Task: estimate the DFT-r2SCAN result for amorphous Fe71Zr7B22 (remark: a learned potential made the glass).
Answer: density (d) 7.249 g/cm^3, ⟨CN⟩ 12.0, average bond length d_avg 2.510 Å and formation energy -0.0252 eV atom⁻¹

Q: What does r²SCAN+rVV10 give for amorphous 64ZnO·20SnO2·16SiO2 (remark: a learned potential made the glass)?
A: The density (d) is 5.328 g/cm^3, the elastic modulus (E) is 100 GPa, the average cation coordination number is 4.62, the average bond length d_avg is 1.960 Å and the formation energy is -1.91 eV atom⁻¹.

Q: What does r²SCAN+rVV10 give for amorphous Si0.67La0.19Al0.14O1.117N0.479 (remark: a learned potential made the glass)?
A: The density (d) is 3.664 g/cm^3, the elastic modulus (E) is 118 GPa, the average cation coordination number is 4.65, the average bond length d_avg is 1.956 Å and the formation energy is -2.56 eV atom⁻¹.

Q: What does r²SCAN+rVV10 give for amorphous Sb35Te27Se38 (remark: a learned potential made the glass)?
A: The density (d) is 5.508 g/cm^3, the elastic modulus (E) is 19.7 GPa, the average bond length d_avg is 2.740 Å and the formation energy is -0.104 eV atom⁻¹.

Q: What does r²SCAN+rVV10 give for amorphous 53.3Ta2O5·25.7Bi2O3·11.4La2O3·9.5GeO2 (remark: a learned potential made the glass)?
A: The density (d) is 7.882 g/cm^3, the elastic modulus (E) is 83.8 GPa, the average cation coordination number is 5.98, the average bond length d_avg is 2.147 Å and the formation energy is -2.72 eV atom⁻¹.

Q: What does a learned potential give for amorphous As15S85?
A: The mass per unit volume is 2.313 g/cm^3, the number density n is 36.20 atoms/nm³ and the ⟨r⟩ is 2.15.

Q: What does r²SCAN+rVV10 give for amorphous (ZnO)0.83(Ga2O3)0.088(In2O3)0.082 (remark: a learned potential made the glass)?
A: The density (d) is 5.701 g/cm^3, the elastic modulus (E) is 94.0 GPa, the average cation coordination number is 4.34, the average bond length d_avg is 1.995 Å and the formation energy is -1.65 eV atom⁻¹.

Task: estimate the DFT-r2SCAN result for amorphous Mo31W19Si10B40 (remark: a learned potential made the glass).
Answer: density (d) 10.13 g/cm^3 and formation energy -0.0410 eV atom⁻¹

Task: estimate the r²SCAN+rVV10 result for amorphous Si45Al35B20 oxynitride with 30% N (remark: a learned potential made the glass).
Answer: density (d) 2.675 g/cm^3, elastic modulus (E) 121 GPa, average cation coordination number 3.90, average bond length d_avg 1.689 Å and formation energy -2.32 eV atom⁻¹

Task: estimate the r²SCAN+rVV10 result for amorphous 66.7ZrO2·22Nb2O5·11.3Bi2O3 (remark: a learned potential made the glass).
Answer: density (d) 5.784 g/cm^3, elastic modulus (E) 93.1 GPa, average cation coordination number 6.14, average bond length d_avg 2.121 Å and formation energy -3.04 eV atom⁻¹

Task: estimate the DFT-r2SCAN result for amorphous Ni50Ta38B12 (remark: a learned potential made the glass).
Answer: density (d) 12.83 g/cm^3, ⟨CN⟩ 11.9, average bond length d_avg 2.620 Å and formation energy -0.171 eV atom⁻¹

Q: What does a learned potential give for amorphous Ge29As24S47?
A: The mass per unit volume is 3.372 g/cm^3, the number density n is 37.53 atoms/nm³ and the ⟨r⟩ is 2.793.

Q: What does DFT-r2SCAN give for amorphous Co63Fe7Hf5B25 (remark: a learned potential made the glass)?
A: The density (d) is 8.718 g/cm^3, the ⟨CN⟩ is 11.9, the average bond length d_avg is 2.414 Å and the formation energy is -0.0574 eV atom⁻¹.

Task: estimate the r²SCAN+rVV10 result for amorphous 66.7SiO2·20K2O·10P2O5·3.3Na2O (remark: a learned potential made the glass).
Answer: density (d) 2.294 g/cm^3, elastic modulus (E) 32.4 GPa, average cation coordination number 4.81, average bond length d_avg 2.150 Å and formation energy -2.73 eV atom⁻¹

Task: estimate the r²SCAN+rVV10 result for amorphous 23.4Al2O3·22.6B2O3·36.5SiO2·17.5ZrO2 (remark: a learned potential made the glass).
Answer: density (d) 2.743 g/cm^3, elastic modulus (E) 73.9 GPa, average cation coordination number 4.02, average bond length d_avg 1.706 Å and formation energy -2.97 eV atom⁻¹

Q: What does r²SCAN+rVV10 give for amorphous 52.7Al2O3·47.3BaO (remark: a learned potential made the glass)?
A: The density (d) is 3.895 g/cm^3, the elastic modulus (E) is 72.2 GPa, the average cation coordination number is 5.02, the average bond length d_avg is 2.225 Å and the formation energy is -3.26 eV atom⁻¹.

Task: estimate the r²SCAN+rVV10 result for amorphous P15Se55S30 (remark: a learned potential made the glass).
Answer: density (d) 3.256 g/cm^3, elastic modulus (E) 10.7 GPa, ⟨CN⟩ 2.16, average bond length d_avg 2.243 Å and formation energy 0.0300 eV atom⁻¹

Task: estimate the r²SCAN+rVV10 result for amorphous La60Zr40 oxynitride with 10% N (remark: a learned potential made the glass).
Answer: density (d) 5.987 g/cm^3, elastic modulus (E) 96.9 GPa, average cation coordination number 6.41, average bond length d_avg 2.357 Å and formation energy -3.49 eV atom⁻¹

Task: estimate the DFT-r2SCAN result for amorphous Fe60Co20B20 (at.%) (remark: a learned potential made the glass).
Answer: density (d) 7.591 g/cm^3, ⟨CN⟩ 12.3, average bond length d_avg 2.460 Å and formation energy 0.00653 eV atom⁻¹

Q: What does DFT-r2SCAN give for amorphous Zr55La25Al20 (remark: a learned potential made the glass)?
A: The density (d) is 5.960 g/cm^3, the ⟨CN⟩ is 11.9, the average bond length d_avg is 3.274 Å and the formation energy is -0.0328 eV atom⁻¹.

Task: estimate the r²SCAN+rVV10 result for amorphous Si53Al19Mg18Ca10 oxynitride with 18% N (remark: a learned potential made the glass).
Answer: density (d) 2.806 g/cm^3, elastic modulus (E) 110 GPa, average cation coordination number 4.38, average bond length d_avg 1.871 Å and formation energy -2.69 eV atom⁻¹

Task: estimate the r²SCAN+rVV10 result for amorphous Si0.87B0.13O0.648N0.858 (remark: a learned potential made the glass).
Answer: density (d) 2.684 g/cm^3, elastic modulus (E) 161 GPa, average cation coordination number 3.88, average bond length d_avg 1.674 Å and formation energy -1.73 eV atom⁻¹

Q: What does r²SCAN+rVV10 give for amorphous 64.2SiO2·23.5La2O3·12.3TiO2 (remark: a learned potential made the glass)?
A: The density (d) is 4.326 g/cm^3, the elastic modulus (E) is 81.9 GPa, the average cation coordination number is 5.35, the average bond length d_avg is 2.116 Å and the formation energy is -3.35 eV atom⁻¹.

Task: estimate the r²SCAN+rVV10 result for amorphous (SiO2)0.974(B2O3)0.026 (remark: a learned potential made the glass).
Answer: density (d) 2.239 g/cm^3, elastic modulus (E) 64.5 GPa, average cation coordination number 3.95, average bond length d_avg 1.611 Å and formation energy -2.95 eV atom⁻¹

Task: estimate the r²SCAN+rVV10 result for amorphous 62ZnO·20WO3·18GeO2 (remark: a learned potential made the glass).
Answer: density (d) 5.846 g/cm^3, elastic modulus (E) 70.9 GPa, average cation coordination number 4.52, average bond length d_avg 1.918 Å and formation energy -1.84 eV atom⁻¹

Task: estimate the r²SCAN+rVV10 result for amorphous As5Se75S20 (remark: a learned potential made the glass).
Answer: density (d) 3.825 g/cm^3, elastic modulus (E) 12.0 GPa, ⟨CN⟩ 2.05, average bond length d_avg 2.311 Å and formation energy 0.0869 eV atom⁻¹

Q: What does a learned potential give for amorphous TiO₂-doped SiO₂ (10 mol% TiO₂)?
A: The mass per unit volume is 2.229 g/cm^3, the number density n is 64.88 atoms/nm³ and the average cation coordination number is 4.015.

Task: estimate the r²SCAN+rVV10 result for amorphous 69.3ZrO2·30.7Bi2O3 (remark: a learned potential made the glass).
Answer: density (d) 6.920 g/cm^3, elastic modulus (E) 76.5 GPa, average cation coordination number 5.75, average bond length d_avg 2.198 Å and formation energy -2.63 eV atom⁻¹

Q: What does r²SCAN+rVV10 give for amorphous 26.9Y2O3·46.2SiO2·15.4B2O3·11.5Al2O3 (remark: a learned potential made the glass)?
A: The density (d) is 3.573 g/cm^3, the elastic modulus (E) is 90.2 GPa, the average cation coordination number is 4.77, the average bond length d_avg is 1.953 Å and the formation energy is -3.26 eV atom⁻¹.

Task: estimate the r²SCAN+rVV10 result for amorphous Ta58Bi27Zr15 oxide (remark: a learned potential made the glass).
Answer: density (d) 7.442 g/cm^3, elastic modulus (E) 75.4 GPa, average cation coordination number 5.69, average bond length d_avg 2.078 Å and formation energy -2.76 eV atom⁻¹

Q: What does r²SCAN+rVV10 give for amorphous Sb35As15Te50 (remark: a learned potential made the glass)?
A: The density (d) is 5.749 g/cm^3, the elastic modulus (E) is 21.5 GPa, the ⟨CN⟩ is 2.71, the average bond length d_avg is 2.824 Å and the formation energy is 0.0402 eV atom⁻¹.

Task: estimate the a learned potential result for amorphous Ga10Si11.5Sb24S54.5.
Answer: mass per unit volume 3.435 g/cm^3, number density n 36.35 atoms/nm³ and ⟨r⟩ 2.80